DFT results

gas-phase dissociative electron attachment e⁻ + BH2(NEtMe) → BH2⁻ + NEtMe / CCSD(T)//ωB97X-D3(BJ) (remark: not checked against measurements; a ground state's spin is unsure) / thermochemical threshold energy at 0 K 5.38 eV
bare Rh(111), Cl atom (in Cl5W; bonded to W) of reacted WCl6 (split into Cl5W (on Rh) and Cl (on Rh)), coverage 1.01 per nm² / r²SCAN ΔSCF on r²SCAN+rVV10 geometries (remark: not checked against measurements; other products may be lower; a charge-transfer final state, so the main line may lie higher) / core-level Cl 2p3/2 binding-energy shift (relative to Cl bonded to W in gaseous WCl6, after adding the adsorbate-free surface's work function) -2.93 eV / final-state (screening) part of the Cl 2p3/2 shift (relative to Cl bonded to W in gaseous WCl6, after adding the adsorbate-free surface's work function) -1.77 eV
c-Si, carbon–chlorine complex (C_Si–Clᵢ), C1-symmetric defect with net charge +1 / PBEsol at r²SCAN's lattice / bond length C-Si (the shortest at the defect, 64-site cell, one k-point) 1.940 Å / mean distance from Cl to 2 Si neighbours (for the defect's Cl, 64-site cell, one k-point) 2.169 Å
rhombohedral Ni₃C / r²SCAN+rVV10//rev-vdW-DF2 (remark: not checked against measurements) / harmonic enthalpy of formation at 298 K 0.059 eV/atom
α-cristobalite SiO2(101) with 4.9 single silanols per nm², etch step (*O)3Zr(OH) + HF(g) + H2O(g) → (*O)3ZrF + H2O(g) + H2O(g) (HF replacing OH, with H2O as the proton's relay; Zr in place of the reacting Si atom), 1.63 nm² cell / rev-vdW-DF2//r²SCAN+rVV10 (remark: r2SCAN+rVV10 missed its lab check on barriers; a barrierless path may exist; a higher saddle may lie on the way; the saddle covers only a later part of the step; the saddle covers only part of the step; the saddle may be that of another motion) / reverse barrier (from the adsorbed products) 0.06 eV
m-HfO₂, phosphorus at the oxygen position (P_O), O site, CN = 3 (Hf), d_avg = 2.08 Å, M = 1 μB (q = 0), 0 μB (q = -1) / HISS (remark: one charge is never the lowest (negative U); such barriers missed their lab check, and real ones can be far lower) / classical capture barrier from the configuration-coordinate curves (electron capture at charge 0) 0.68 eV / Marcus capture barrier (electron capture at charge 0) 0.71 eV
pristine ruthenium (0001) substrate, surface Ru atom (bonded to 9 Ru, and to Mg of the adsorbate; 0.1 Å below the adsorbate-free surface's top heavy atom; one of 2 alike) beside intact adsorbed MgCp2, 0.99 nm⁻² coverage / PBEsol ΔSCF on r²SCAN+rVV10 geometries (remark: its lab check passed, but had no case like this; partly dissociated, with a bond stretched by over 18%) / core-level Ru 3d5/2 binding energy (from the Fermi level, calibrated to one measured line) 279.51 eV / core-level Ru 3d5/2 binding-energy shift (relative to the substrate's own line) -0.48 eV
cubic BAs, vacancy–vacancy complex (V_As–V_B), minimum-energy configuration at every charge state / DD-r²SCAN (remark: not checked against measurements) / relaxation volume (charge 0) -3.8 Å³ / slope of the formation energy with tensile biaxial strain in the (001) plane (charge 0) 53 meV/% / slope of the formation energy with tensile strain under uniaxial stress along [110] (charge 0, minimum over orientations) 1 meV/% / slope of the formation energy with tensile strain under uniaxial stress along [110] (charge 0, maximum over orientations) 51 meV/%
Cu₃Al in Pmmn, orthorhombic, free-standing (100) slab, 0.21 nm thick,, 1-atomic-layer slab, lattice constant a smaller than b / r²SCAN / density of states at the Fermi level 0.441 states/(eV atom)
dissociative ionization channel e⁻ + Sn(OAc) → OAc⁺ + Sn + 2e⁻ (gas phase, rearranged cation) / B2GP-PLYP-D3(BJ)//ωB97X-D3(BJ) (remark: not checked against measurements; an atom's spin-orbit lowering may be too small) / thermochemical threshold energy at 0 K 11.67 eV
substitutional fluorine impurity (F_O) in amorphous InGaZnO₄, O site, original bond lengths 1.83 Å (Ga) and 2.11, 2.18, 2.27 Å (In), Fermi energy at the CBM, relative to ½F₂ and ½O₂ / r²SCAN (remark: a learned potential made the glass; not checked against measurements; one site in one model) / formation energy (charge +1) -0.91 eV
GaAs in F4̄3m, cubic, uniaxial strain ⊥ (110), zero transverse strain / RPBE (remark: not checked against measurements) / ideal strength in uniaxial strain (first peak of the true stress) 11.2 GPa / engineering tensile strain at the peak stress 24 %